Calculated properties

With PBE, we obtain for orthorhombic OsAs2 (Pnnm) (lattice fixed to that of FeAs2) a calculated lowest direct bandgap of 1.039 eV.